* Y<sub>6</sub>AsPS<sub>4</sub> (C2/m, no. 12): optB86b-vdW (remark: doubtful: it includes the strain energy of another functional's geometry) energy of formation -2.07 eV per atom
* GaHCl (I4/mmm, no. 139): r2SCAN energy of formation -0.47 eV per atom